Calculated properties

When Zn4CdMgSe6 [Pmm2, #25] is calculated with PBEsol (remark: doubtful), the mean electronic relative permittivity is 6.995, the mean lattice thermal conductivity at 300 K is 7.070 W/(m K), the mean lattice thermal conductivity at 300 K with a single isotope of each element is 7.289 W/(m K) and the long-wavelength refractive index (mean over directions) is 2.645. We ran PET-OMat-S (machine-learned potential) on Al2Co3V [P4/mmm, #123] (uniaxial strain ∥ [001]: +1.2%) and found that its volume is 11.8 Å³/atom. We ran r²SCAN on K2TeBr4I2 [I4/m, #87] ((001) biaxial strain, ε = +3%) (remark: without LO-TO splitting) and found that its highest zone-center phonon frequency is 175 cm-1. When ScRhCuAl [F-43m] is calculated with LDA (VWN), the density of states within about 0.2 eV of the Fermi level is 0.563 states/eV per atom and the mean Fermi velocity is 5.244 10⁵ m/s. We ran mBEEF on MoHfN2 [Pmma, #51] and found that its density of states within about 0.2 eV of the Fermi level is 0.242 states/eV per atom. We ran HSE06+D3(BJ) on Nb2Se [P4/nmm, #129] (remark: without LO-TO splitting) and found that its highest zone-center phonon frequency is 285 cm-1. When Ta2TiGe6 [C222, #21] is calculated with PBEsol, the density of states within about 0.4 eV of the Fermi level is 0.312 states/eV per atom, the shear modulus (Hill average) is 115.6 GPa, the Young's modulus (Hill average) is 277.7 GPa, the Poisson's ratio (Hill average) is 0.201, the longitudinal speed of sound in a polycrystal is 5.568 km/s and the transverse speed of sound in a polycrystal is 3.406 km/s. When InRbPH [P6_3mc, #186] is calculated with mBEEF, the hole mass (harmonic mean over directions) is 0.301 m_e. When CdB2PbO6 [R-3] (-1.2% biaxial strain in the (10-10) plane) is calculated with PBEsol, the volume is 11.1 Å³/atom. We ran PBEsol on L12 TiPd3 [Pm-3m] (+1.5% uniaxial strain along [111]) and found that its energy relative to the unstrained cell is 3.125 meV/atom and its uniaxial stress, positive in tension is 4.570 GPa. We ran r²SCAN on IrBaF6 [R-3m, #166] (under biaxial strain of +1.5% in the (11-20) plane, other dimensions fixed) (remark: doubtful: the cells may be in different spin or electronic states, so their differences needn't come from the stated change) and found that its lowest optical phonon at the zone centre (negative if imaginary) is -348.7 cm⁻¹. When AgSb2Sn [P4mm] is calculated with r2SCAN-L, the volume is 25.0 Å³/atom. When Sn3Ge2Pb [I-4m2] is calculated with rev-vdW-DF2 (remark: without LO-TO splitting), the highest zone-center phonon frequency is 197 cm-1. We ran PBEsol on ZrLuGe4 [Pm, #6] (remark: doubtful: it relaxed to a cell whose proportions differ from the given one's by over 8%) and found that its elastic Debye temperature is 367.0 K. We ran r²SCAN on Tl2ZnMgF6 [Fm-3m, #225] (remark: without LO-TO splitting) and found that its highest zone-center phonon frequency is 463 cm-1. We ran PET-OMAD-S (machine-learned potential) on Mo3Nb [P4/mmm, #123] and found that its shear modulus (Hill average) is 81.29 GPa, its Young's modulus (Hill average) is 218.2 GPa, its elastic constant C11 is 388.6 GPa, its elastic constant C12 is 151.8 GPa, its elastic constant C13 is 152.5 GPa and its elastic constant C33 is 382.8 GPa.